Computed values

Crystal  Symmetry  Case  Theory  Remark  Result  experimental value
alpha-Ge  -  substitutional Ru atom, in its lowest form at each charge  DD-r²SCAN  one charge would lose its carrier to a band  charge-state transition level (0/−1) referenced to the VBM 0.73 eV; pressure coefficient of the energy separation from the VBM up to the (0/-1) level 11 meV/GPa; d[EC − ε(0/-1)]/dP 37 meV/GPa  -
CaF2  Fm-3m  B on Ca's site  r²SCAN with HSE06 band edges  the host's gap may be too narrow; this method missed its lab check  charge-state transition level (+1/−1) referenced to the VBM 7.14 eV; charge-state transition level (+1/−1) under the CBM 2.30 eV; charge-state transition level (−1/−2) referenced to the VBM 8.31 eV; charge-state transition level (−1/−2) under the CBM 1.13 eV  -
4H-CSi  -  Mo at an interstitial site  G0W0@r²SCAN + r²SCAN relaxation energies  a lower state may be missing; less sure for a partly filled d or f shell; an unsure finite-size correction; the host's gap may be too narrow; not converged with the cell's size; not checked against measurements  charge-state transition level (+3/+2) referenced to the VBM 0.50 eV  -
baddeleyite-type HfO₂  -  H at an interstitial site complexed with Sr replacing Hf, net spin 1 μB at charge +2 and 0 μB at charge +1, in a metastable form at charge +1  DD-r²SCAN  the host itself traps this carrier about as well  charge-state transition level (+2/+1) referenced to the VBM 0.86 eV; charge-state transition level (+2/+1) under the CBM 5.72 eV  -
substitutional Ru on the W site in freestanding 2H-WS₂ monolayer  -  -  rev-vdW-DF2  such values missed their lab check  charge-state transition level (0/−1) referenced to the VBM 1.88 eV; charge-state transition level (0/−1) under the CBM -0.01 eV; vacuum-referenced (0/-1) charge transition level -4.05 eV  -
wurtzite AlN  P63mc  Fe on Al's site, in its lowest form at each charge  DD-r²SCAN  not checked against measurements  charge-state transition level (0/−1) referenced to the VBM 3.99 eV; pressure coefficient of the energy separation from the VBM up to the (0/-1) level 15 meV/GPa; d[EC − ε(0/-1)]/dP 28 meV/GPa  AlN (P63mc): defect level above the valence band = 3 eV (for Fe, acceptor, (-/0), Al site, photoluminescence excitation spectroscopy)
zinc-blende GaSb  F-43m  Sn on Ga's site  HSE06 + a hydrogenic model with r²SCAN's band mass  an unsure finite-size correction; spin-orbit coupling matters here, and is left out; this method missed its lab check  charge-state transition level (+1/0) referenced to the VBM 0.88 eV; charge-state transition level (+1/0) under the CBM 0.00 eV  -
O₆Pb₂TiZr  R3m  As replacing Ti  DD-RSH-CAM  this method missed its lab check  charge-state transition level (+1/−1) referenced to the VBM 2.66 eV; charge-state transition level (+1/−1) under the CBM 1.72 eV  -
Nb on Mo's site in free-standing monolayer 2H-MoS2  -  -  r²SCAN+rVV10  such values missed their lab check  charge-state transition level (+1/0) referenced to the VBM -0.29 eV; charge-state transition level (+1/0) under the CBM 2.06 eV; vacuum-referenced (+1/0) charge transition level -6.45 eV; charge-state transition level (0/−1) referenced to the VBM 0.54 eV; charge-state transition level (0/−1) under the CBM 1.23 eV; vacuum-referenced (0/-1) charge transition level -5.62 eV  -
h-BN  P63/mmc  Au on B's site  r²SCAN+rVV10 with HSE06 band edges  spin-orbit coupling matters here, and is left out; less sure for a partly filled d or f shell; the host's gap may be too narrow  charge-state transition level (+1/0) referenced to the VBM 1.03 eV; charge-state transition level (+1/0) under the CBM 4.49 eV; charge-state transition level (0/−1) referenced to the VBM 3.02 eV; charge-state transition level (0/−1) under the CBM 2.49 eV; charge-state transition level (−1/−2) referenced to the VBM 3.76 eV; charge-state transition level (−1/−2) under the CBM 1.76 eV  -
β-N₄Si₃  P6₃/m  P replacing Si  G0W0@r²SCAN + r²SCAN relaxation energies  the host's gap may be too narrow; not converged with the cell's size; not checked against measurements  charge-state transition level (+1/−1) referenced to the VBM 4.36 eV  -
low quartz (O₂Si)  -  Cu replacing Si, in its lowest form at each charge  HSE06  not checked against measurements  charge-state transition level (0/−1) referenced to the VBM 1.90 eV; pressure coefficient of the energy separation from the VBM up to the (0/-1) level 47 meV/GPa; d[EC − ε(0/-1)]/dP 58 meV/GPa  -
corundum (Al₂O₃)  -  O interstitial, net spin 0 μB at charge 0 and 1 μB at charge -1  r2SCAN  one charge is never the lowest (negative U); this method missed its lab check  charge-state transition level (0/−1) referenced to the VBM 3.69 eV; charge-state transition level (0/−1) under the CBM 3.46 eV  -
ZrO2  P42/nmc  Ag on Zr's site  HSE06  less sure for a partly filled d or f shell; a charge may not be stable; the host's gap may be too narrow  charge-state transition level (+1/0) referenced to the VBM 1.19 eV; charge-state transition level (+1/0) under the CBM 4.55 eV; charge-state transition level (0/−1) referenced to the VBM 1.22 eV; charge-state transition level (0/−1) under the CBM 4.52 eV  -
Al₇N₈Sc  Cm  Ru replacing Sc, an ordered alloy  HSE06  less sure for a partly filled d or f shell; a charge may not be stable; the host's gap may be too narrow  charge-state transition level (+3/+2) referenced to the VBM 0.30 eV; charge-state transition level (+3/+2) under the CBM 5.08 eV  -
anatase (O₂Ti)  -  B replacing Ti  DD-RSH-CAM  this method missed its lab check  charge-state transition level (+3/+2) referenced to the VBM 1.36 eV; charge-state transition level (+3/+2) under the CBM 3.30 eV  -
wurtzite GaN  -  Ga monovacancy complexed with Ge replacing Ga, in its lowest form at each charge  HSE06  not checked against measurements  charge-state transition level (−1/−2) referenced to the VBM 1.90 eV; pressure coefficient of the energy separation from the VBM up to the (-1/-2) level 5 meV/GPa; d[EC − ε(-1/-2)]/dP 33 meV/GPa  -
cristobalite-like GeSe2  I-42d  interstitial O  DD-RSH-CAM  a lower state may be missing; the guest may have taken a host atom's site; this method missed its lab check  charge-state transition level (+2/0) referenced to the VBM 0.58 eV; charge-state transition level (+2/0) under the CBM 2.30 eV; charge-state transition level (0/−2) referenced to the VBM 2.28 eV; charge-state transition level (0/−2) under the CBM 0.60 eV  -
monoclinic Ga₂O₃  -  H at an interstitial site complexed with a Ga monovacancy, in its lowest form at each charge  DD-r²SCAN  not checked against measurements  charge-state transition level (−1/−2) referenced to the VBM 3.02 eV; pressure coefficient of the energy separation from the VBM up to the (-1/-2) level 15 meV/GPa; d[EC − ε(-1/-2)]/dP 30 meV/GPa  -
bixbyite In₂O₃  -  Fe at an interstitial site  DD-RSH-CAM  a lower state may be missing; less sure for a partly filled d or f shell; the host's gap may be too wide; this method missed its lab check  charge-state transition level (+3/+2) referenced to the VBM 2.62 eV; charge-state transition level (+3/+2) under the CBM 1.05 eV  -
interstitial O in amorphous InGaZnO4  -  at a site where it rests at charge 0 as a peroxide ion, with O bonded to Ga at 1.98 Å, Zn at 2.23 Å, In at 2.25 Å, and O bonded to Ga at 1.97 Å, Zn at 2.43 Å  HSE06  a learned potential made the glass; not checked against measurements, and a related check on crystals missed; one site in one model  charge-state transition level (0/−2) referenced to the VBM 1.14 eV  -
N₂OSi₂  Cmc2₁  Si monovacancy, net spin 0 μB at charge -2 and 1 μB at charge -3, in a metastable form at charge -2  DD-r²SCAN  -  charge-state transition level (−2/−3) referenced to the VBM 4.07 eV; charge-state transition level (−2/−3) under the CBM 3.97 eV  -
MgO  Fm-3m  Hg on Mg's site, in its lowest form at each charge  r2SCAN  not checked against measurements  charge-state transition level (+1/0) referenced to the VBM 0.48 eV; pressure coefficient of the energy separation from the VBM up to the (+1/0) level 7 meV/GPa; d[EC − ε(+1/0)]/dP 54 meV/GPa  -
2H-MoTe₂  P6₃/mmc  Cu at an interstitial site  HSE06  a lower state may be missing; a less sure level; not converged with the cell's size; less sure for a partly filled d or f shell; this method missed its lab check  charge-state transition level (+1/0) referenced to the VBM 0.96 eV; charge-state transition level (+1/0) under the CBM 0.25 eV  -
Se vacancy filled by N₂ in a freestanding 2H-MoSe₂ monolayer  -  -  HSE06  the same atoms are lower as another defect; such values missed their lab check  charge-state transition level (+1/0) referenced to the VBM 0.37 eV; charge-state transition level (+1/0) under the CBM 1.60 eV; vacuum-referenced (+1/0) charge transition level -5.35 eV; charge-state transition level (0/−1) referenced to the VBM 1.66 eV; charge-state transition level (0/−1) under the CBM 0.31 eV; vacuum-referenced (0/-1) charge transition level -4.06 eV  -
free-standing InSe monolayer with an Y adatom  -  -  dielectric-dependent range-separated hybrid r²SCAN  such values missed their lab check  charge-state transition level (+2/+1) referenced to the VBM 0.61 eV; charge-state transition level (+2/+1) under the CBM 2.57 eV; vacuum-referenced (+2/+1) charge transition level -6.33 eV  -
B-Ta2O5  C2/c  Ga on Ta's site  HSE06  a charge may not be stable; the host's gap is unsure  charge-state transition level (0/−1) referenced to the VBM 1.16 eV; charge-state transition level (0/−1) under the CBM 3.60 eV; charge-state transition level (−1/−2) referenced to the VBM 1.27 eV; charge-state transition level (−1/−2) under the CBM 3.49 eV  -
bixbyite O₃Y₂  -  Ti at an interstitial site  r²SCAN with HSE06 band edges  a lower state may be missing; less sure for a partly filled d or f shell; the host's gap may be too narrow  charge-state transition level (+2/+1) referenced to the VBM 3.99 eV; charge-state transition level (+2/+1) under the CBM 1.66 eV  -
cubic GaP  -  Sn replacing Ga  HSE06  this method missed its lab check  charge-state transition level (+1/0) referenced to the VBM 2.18 eV; charge-state transition level (+1/0) under the CBM 0.08 eV  GaP (F-43m): defect level below the conduction band = 0.072 eV (for Sn, donor); GaP (zincblende, F-43m): defect level below the conduction band = 0.072 eV (for Sn, donor, Ga site)
Si-I  -  substitutional Au atom  G0W0@r²SCAN + r²SCAN relaxation energies  spin-orbit coupling matters here, and is left out; less sure for a partly filled d or f shell; not converged with the cell's size; not checked against measurements  charge-state transition level (+1/0) referenced to the VBM 0.38 eV; charge-state transition level (0/−1) referenced to the VBM 0.86 eV  Si (Fd-3m): defect level above the valence band = 0.35 eV (for Au, donor level), defect level above the valence band = 0.62 eV (for Au, acceptor, substitutional)
ceria (CeO2)  Fm-3m  Ti on Ce's site  DD-RSH-CAM  less sure for a partly filled d or f shell; r2SCAN misplaces the host's 4f levels; this method missed its lab check  charge-state transition level (+4/+3) referenced to the VBM 0.96 eV; charge-state transition level (+4/+3) under the CBM 4.18 eV; charge-state transition level (+3/+2) referenced to the VBM 1.67 eV; charge-state transition level (+3/+2) under the CBM 3.47 eV; charge-state transition level (+2/0) referenced to the VBM 1.89 eV; charge-state transition level (+2/0) under the CBM 3.24 eV  -
a-InGaZnO (In:Ga:Zn = 3:1:1) with one O atom replaced by N  -  at an O site originally bonded to Ga at 1.85 Å, Ga at 1.95 Å, In at 2.16 Å  r2SCAN  a learned potential made the glass; not checked against measurements, and a related check on crystals missed; one site in one model; in a larger cell the conduction band may take its electrons  charge-state transition level (+1/−1) referenced to the VBM 1.21 eV  -